With r²SCAN+U and HSE06, we obtain for triclinic BaLaBiNiO$_{6}$ (P1) a maximum polar-mode LO frequency ω$_{LO}$ of 612 cm-1. Calculations on orthorhombic Mn(SO$_{2}$)$_{2}$(AsF$_{6}$)$_{2}$ (Fdd2) with r²SCAN+U and HSE06 yield a maximum polar-mode LO frequency ω$_{LO}$ of 1338 cm-1. Calculations on tetragonal barium yttrium tantalate with r2SCAN yield a maximum polar-mode LO frequency ω$_{LO}$ of 691 cm-1. With r2SCAN, we obtain for rhombohedral tricalcium tungstate (R$\bar{3}$) a maximum polar-mode LO frequency ω$_{LO}$ of 731 cm-1. Calculations on rhombohedral MnTe$_{6}$O$_{13}$ (R$\bar{3}$) with r²SCAN+U and HSE06 yield a maximum polar-mode LO frequency ω$_{LO}$ of 796 cm-1. With r2SCAN, we obtain for double perovskite Sr2CdWO6 (P21/c) a maximum polar-mode LO frequency ω$_{LO}$ of 729 cm-1. With r²SCAN+U and HSE06, we obtain for orthorhombic nickel molybdate (Cmcm) a maximum polar-mode LO frequency ω$_{LO}$ of 993 cm-1. Calculations on Ag6TaVS8 (P-4m2) with r²SCAN and r²SCAN+rVV10 yield a maximum polar-mode LO frequency ω$_{LO}$ of 406 cm-1. With r²SCAN+U and HSE06, we obtain for monoclinic Sr$_{2}$HfVO$_{6}$ (C2/m) a maximum polar-mode LO frequency ω$_{LO}$ of 801 cm-1. Calculations on TiBr3 (P-1) with r²SCAN+U+rVV10 and HSE06 yield a maximum polar-mode LO frequency ω$_{LO}$ of 332 cm-1. Calculations on Mg6CdZnO8 (P4/mmm) with r2SCAN yield a maximum polar-mode LO frequency ω$_{LO}$ of 686 cm-1. With r2SCAN, we obtain for tetragonal Pb$_{2}$OF$_{2}$ (P4$_{2}$/nmc) a maximum polar-mode LO frequency ω$_{LO}$ of 494 cm-1. Calculations on orthorhombic CuCoGeS$_{4}$ (Imma) with r2SCAN yield a maximum polar-mode LO frequency ω$_{LO}$ of 417 cm-1. Calculations on triclinic La$_{4}$As$_{2}$O$_{4}$S$_{5}$ (P1) with r2SCAN yield a maximum polar-mode LO frequency ω$_{LO}$ of 517 cm-1. Calculations on cubic Sr$_{6}$TiO$_{8}$ (Fm$\bar{3}$m) with r2SCAN yield a maximum polar-mode LO frequency ω$_{LO}$ of 540 cm-1. With r²SCAN+U and HSE06, we obtain for monoclinic NiMnV$_{4}$O$_{12}$ (C2) a maximum polar-mode LO frequency ω$_{LO}$ of 1028 cm-1. Calculations on monoclinic magnesium iodate (P2$_{1}$) with r2SCAN yield a maximum polar-mode LO frequency ω$_{LO}$ of 864 cm-1. With r²SCAN and r²SCAN+rVV10, we obtain for Tm$_{2}$MgSe$_{4}$ spinel a maximum polar-mode LO frequency ω$_{LO}$ of 293 cm-1. With r²SCAN and HSE06, we obtain for BaAgW2O8 (P-1) a maximum polar-mode LO frequency ω$_{LO}$ of 944 cm-1. Calculations on triclinic Ca$_{3}$Al$_{3}$N$_{5}$ (P$\bar{1}$) with r2SCAN yield a maximum polar-mode LO frequency ω$_{LO}$ of 873 cm-1. Calculations on KLi4NbO5 (P-1) with r2SCAN yield a maximum polar-mode LO frequency ω$_{LO}$ of 816 cm-1. With PBEsol+U, we obtain for Ni3O4 (Cmmm) a maximum polar-mode LO frequency ω$_{LO}$ of 659 cm-1. With r²SCAN and r²SCAN+rVV10, we obtain for defect chalcopyrite CdAl$_{2}$Te$_{4}$ a maximum polar-mode LO frequency ω$_{LO}$ of 338 cm-1. With r2SCAN, we obtain for monoclinic BaGe$_{2}$F$_{6}$ (C2/c) a maximum polar-mode LO frequency ω$_{LO}$ of 580 cm-1. With r2SCAN, we obtain for hexagonal sodium peroxide (P$\bar{6}$2m) a maximum polar-mode LO frequency ω$_{LO}$ of 437 cm-1. Calculations on triclinic PtScF$_{6}$ (P$\bar{1}$) with r²SCAN and HSE06 yield a maximum polar-mode LO frequency ω$_{LO}$ of 667 cm-1. With r²SCAN and HSE06, we obtain for TcO2 (P21/c) a maximum polar-mode LO frequency ω$_{LO}$ of 840 cm-1. Calculations on YCuOTe (P4/nmm) with r2SCAN yield a maximum polar-mode LO frequency ω$_{LO}$ of 547 cm-1. Calculations on monoclinic calcium hypophosphite (C2/c) with r²SCAN and r²SCAN+rVV10 yield a maximum polar-mode LO frequency ω$_{LO}$ of 2424 cm-1. With r2SCAN, we obtain for Cd2GeAs4 (Pnma) a maximum polar-mode LO frequency ω$_{LO}$ of 284 cm-1. With r2SCAN, we obtain for ZnAl2O4 spinel (Fd-3m) a maximum polar-mode LO frequency ω$_{LO}$ of 830 cm-1. Calculations on monoclinic thulium tantalate (P2/c) with r2SCAN yield a maximum polar-mode LO frequency ω$_{LO}$ of 834 cm-1.